Simulation summary

1. TaSn2S4Se2, 2D sheet: r2SCAN meta-GGA lattice constant a 3.607 Å, lattice constant b 19.74 Å, height between the outermost atoms 3.151 Å
2. MnCo5Ni2 in P4/mmm: r2SCAN meta-GGA lattice constant a 3.480 Å, lattice constant c 7.321 Å
3. TaSi2 (tantalum disilicide) in P3_112, W substitutional on Ta, on 1 of 9 sublattice sites: r2SCAN meta-GGA lattice constant a 4.763 Å, lattice constant c 6.547 Å, mean distance from the doped site to its 10 nearest neighbours 2.674 Å, change in volume per atom -0.857 %
4. MgNiP2O7 in C2: r2SCAN meta-GGA lattice constant a 6.419 Å, lattice constant b 8.242 Å, lattice constant c 4.481 Å
5. Pd4CuIn in C2/m: r2SCAN meta-GGA lattice constant a 8.887 Å, lattice constant b 3.816 Å, lattice constant c 5.653 Å, density 11.04 g/cm³, mean distance to the nearest neighbour 2.721 Å, β of the conventional cell 108.7 °
6. Ag2In in P-62m, Al substitutional on In (site 1 of 2), on 1 of 9 sublattice sites: r2SCAN meta-GGA lattice constant a 8.078 Å, lattice constant c 2.984 Å, mean distance from the doped site to its 11 nearest neighbours 2.842 Å, change in volume per atom -1.472 %
7. Y2Pd5Si2 in P4/mmm, Zn substituting for Si, 1 in 8: r2SCAN meta-GGA lattice constant a 4.135 Å, lattice constant c 9.013 Å, mean distance from the doped site to its 5 nearest neighbours 2.471 Å, change in volume per atom 0.422 %
8. In2Ga3AsSb4 in Imm2: r2SCAN meta-GGA lattice constant a 4.386 Å, lattice constant b 4.398 Å, lattice constant c 31.11 Å, density 5.538 g/cm³, mean distance to the nearest neighbour 2.654 Å, shortest distance between two atoms 2.554 Å
9. SrMg2F6 in P-31m, Cu substitutional on Mg, on 1 of 6 sublattice sites: HSE06 hybrid DFT lattice constant a 5.272 Å, lattice constant c 5.206 Å, mean distance from the doped site to its 6 nearest neighbours 2.035 Å, change in volume per atom 0.707 %
10. Ti2Al in P-62m: r2SCAN meta-GGA lattice constant a 5.044 Å, lattice constant c 4.542 Å, density 4.073 g/cm³, mean distance to the nearest neighbour 2.781 Å, shortest distance between two atoms 2.746 Å
11. CaPtAl4 in P2_1/m, Zn substitutional on Al (4-fold site), on 1 of 16 sublattice sites: r2SCAN meta-GGA lattice constant a 4.193 Å, lattice constant b 6.772 Å, lattice constant c 8.157 Å, mean distance from the doped site to its 4 nearest neighbours 2.630 Å, change in volume per atom -0.378 %
12. pyrochlore calcium pyroniobate, Ru substitutional on Ca, on 1 of 8 sublattice sites: HSE06 hybrid DFT lattice constant a 10.41 Å, mean distance from the doped site to its 2 nearest neighbours 2.020 Å, change in volume per atom -0.045 %
13. Mg14YMn in P-6m2: DFT (PBEsol) lattice constant a 6.404 Å, lattice constant c 10.13 Å
14. Ba2LaTaO6 in C2/m, Cl substitutional on O (4-fold site), on 1 of 24 sublattice sites: r2SCAN meta-GGA lattice constant a 10.64 Å, lattice constant b 6.241 Å, lattice constant c 6.174 Å, mean distance from the doped site to its nearest neighbour 2.579 Å, change in volume per atom 2.020 %
15. HfGe2Si3N8 in R-3m: HSE06 hybrid DFT lattice constant a 5.706 Å, lattice constant c 14.25 Å
16. SrPd4Ag in F-43m, Cd substituting for Ag, 12.5% Cd: r2SCAN meta-GGA lattice constant a 7.625 Å, mean distance from the doped site to its 16 nearest neighbours 3.195 Å, change in volume per atom 0.193 %
17. V5MnFe4 in P4/mmm: DFT (PBEsol) lattice constant a 2.838 Å, lattice constant c 14.18 Å, density 7.750 g/cm³, mean distance to the nearest neighbour 2.454 Å, shortest distance between two atoms 2.448 Å
18. La2Zr2O7 in Fd-3m, Rh substituting for Zr, 1 in 8: r2SCAN meta-GGA lattice constant a 10.78 Å, mean distance from the doped site to its 6 nearest neighbours 2.027 Å, change in volume per atom -1.073 %
19. Ag2Sn3GeTe6 in P-1: r2SCAN meta-GGA lattice constant a 4.303 Å, lattice constant b 8.606 Å, lattice constant c 9.628 Å
20. MgPb2Sn3Te6 in C2/m: DFT (PBEsol) lattice constant a 19.35 Å, lattice constant b 4.452 Å, lattice constant c 8.910 Å, β of the conventional cell 103.1 °
21. ZrTi3N4 in Cmmm, O substitutional on N (next to 5 Ti and 1 Zr), dopant: O, 25%: r2SCAN meta-GGA lattice constant a 6.160 Å, lattice constant b 8.679 Å, lattice constant c 3.091 Å, mean distance from the doped site to its 6 nearest neighbours 2.272 Å, change in volume per atom 1.189 %
22. Li3LaAt6 in C2: r2SCAN meta-GGA lattice constant a 7.801 Å, lattice constant b 13.61 Å, lattice constant c 7.793 Å
23. YbVO4 (ytterbium vanadate) in I4_1/amd: DFT (PBEsol) lattice constant a 7.048 Å, lattice constant c 6.198 Å, density 6.213 g/cm³, mean distance to the nearest neighbour 1.798 Å, shortest distance between two atoms 1.706 Å; vs measured: a = 7.043, c = 6.247 Å
24. AgSnGe2Te4 in P2/m: r2SCAN meta-GGA lattice constant a 7.355 Å, lattice constant b 4.245 Å, lattice constant c 7.382 Å, density 6.737 g/cm³, mean distance to the nearest neighbour 2.976 Å, mean distance from Ge to its 6 nearest neighbours 2.973 Å
25. HfTa3V4C8 in Pm: r2SCAN meta-GGA lattice constant a 5.343 Å, lattice constant b 3.075 Å, lattice constant c 10.12 Å
26. Ga2Al4As5Sb in Cm, Si substituting for As (site 2 of 5), 1 in 15: r2SCAN meta-GGA lattice constant a 13.56 Å, lattice constant b 4.034 Å, lattice constant c 11.59 Å, mean distance from the doped site to its 4 nearest neighbours 2.404 Å, change in volume per atom -0.058 %
27. TiVCSi in Pmm2: r2SCAN meta-GGA lattice constant a 2.894 Å, lattice constant b 5.540 Å, lattice constant c 6.307 Å
28. L12 ScGa3 in Pm-3m, Sn substituting for Ga, 1 in 24: r2SCAN meta-GGA lattice constant a 4.106 Å, mean distance from the doped site to its 12 nearest neighbours 2.967 Å, change in volume per atom 2.044 %
29. Cs2GeAs2 in Ibam: HSE06 hybrid DFT lattice constant a 7.723 Å, lattice constant b 14.68 Å, lattice constant c 6.651 Å
30. Zn2TiO4 (dizinc titanate) in Imma, Ga substitutional on Zn (4-fold site), on 1 of 8 sublattice sites: r2SCAN meta-GGA lattice constant a 5.945 Å, lattice constant b 5.932 Å, lattice constant c 8.574 Å, mean distance from the doped site to its 4 nearest neighbours 1.881 Å, change in volume per atom -0.483 %
31. RbAgC2 in P4/mmm, Sr substituting for Rb, 1 in 8: r2SCAN meta-GGA lattice constant a 4.409 Å, lattice constant c 5.280 Å, mean distance from the doped site to its 8 nearest neighbours 2.900 Å, change in volume per atom -4.104 %
32. WNi2, (110)-oriented film, thickness ≈ 11 Å, indexed as {111} in the underlying cubic cell: DFT (PBEsol) lattice constant a 4.452 Å, lattice constant b 7.632 Å, mean distance to the nearest neighbour 2.516 Å, height between the outermost atoms 8.380 Å